Computed values

InSb2Se4Br in C2/m by r²SCAN+rVV10 => modulus of rigidity (G) 16.3 GPa, Young modulus 41.5 GPa, Poisson's ratio 0.28, volumetric mass density 5.65 g/cm³, bulk modulus −V(∂P/∂V) 29.2 GPa, universal anisotropy index A^U 2.6
Y10Ga3Sb3 in P-62m by DFT (r2SCAN) => PDOS(E_F) of yttrium 4d orbitals per eV per atom of Y 0.61, PDOS(E_F) of gallium 4s orbitals per eV per atom of Ga 0.005, PDOS(E_F) of gallium 4p orbitals per eV per atom of Ga 0.19, PDOS(E_F) of antimony 5s orbitals per eV per atom of Sb 0.007, PDOS(E_F) of antimony 5p orbitals per eV per atom of Sb 0.052
As4Co6Sc in P-6m2, No. 187 by DFT (r2SCAN) => bulk modulus 162 GPa
Y3Te2Se in C2/m by r²SCAN+rVV10 (remark: metallic, and in good metals electrons carry most of the heat) => ratio of bulk modulus to shear modulus 2.27, compressional wave velocity 4.29 km s⁻¹, shear sound velocity 2.26 km s⁻¹, average sound velocity 2.53 km s⁻¹, Debye temperature 250 K, minimum lattice thermal conductivity 0.54 W/mK